Computed values

We ran r²SCAN on KBiO2 [C2/c] (remark: without LO-TO splitting) and found that its highest zone-center phonon is 537 cm⁻¹.
When lanthanum chloride (LaCl) [R-3m] is calculated with r²SCAN+rVV10, the density is 4.38 g/cm³, the energy above competing phases is 131 meV/atom, the cohesive energy is 4.59 eV/atom and the states at Fermi level is 0.24 per eV per atom.
We ran the Bethe-Salpeter equation (on r²SCAN's bands) on AgC5N6H3 [P21/c] and found that its total oscillator strength of the first bright exciton is 0.17 per nm³, its height of the lowest singlet exciton above the lowest triplet is 352.7 meV, its best-polarised oscillator strength of the first bright exciton is 0.5 per nm³, its binding energy of the lowest singlet exciton by the Bethe-Salpeter equation is 1.124 eV, its height of the first bright exciton above the lowest singlet is 50 meV and its separation of the lowest singlet from the first that isn't dark is 0.000 meV.
When intermetallic NaCaAl4 [F-43m] is calculated with r²SCAN, the magnetic moment is 0.0 μB per atom.
When TiCuGa2 [P4/mmm] is calculated with r²SCAN+rVV10, the formation energy is -0.4 eV per atom.
When lead niobium sulfide (PbNbS2) [P63/mmc] is calculated with PBEsol, the mean linear thermal expansion at 300 K in the full quasi-harmonic approximation by PBEsol is 9.6 10⁻⁶/K and the share of the other modes' expansion at 300 K that stiffening modes cancel, by PBEsol is 0.0 %.
When sodium palladium sulfide (NaPd2S3) [P63mc] is calculated with r²SCAN+rVV10, the lowest optical vibration at Γ is 24 cm⁻¹ and the highest vibration at Γ, with the longitudinal shift is 345 cm⁻¹.
We ran r²SCAN, from the Fermi surface on intermetallic NbFeIr2 [P4/mmm] and found that its mean plasma frequency is 4.81 eV.
We ran r²SCAN, for the best-conducting or the mean polarisation on intermetallic PdHgPb [F-43m] and found that its energy of the lowest plasmon for the best-conducting or the mean polarisation is 9.16 eV.
When C1 I1 Y2 [P63/mmc] is calculated with r²SCAN, the magnetic moment is 0.0 μB per atom.
When magnesium indium tin phosphide (MgIn2SnP4) [I-4] (gap: G0W0, wavelength: 589, thickness: 500) is calculated with r²SCAN+rVV10, the theoretical Kane energy of the transition across the least direct gap is 6.07 eV.
When AgZn2InS4 [Pmn21] is calculated with r²SCAN, the theoretical band gap is 1.6 eV. As measured, Ag0.5In0.5ZnS2 (alloy) has an optical gap of 1.95 eV (solid solution of ZnS and AgInS2).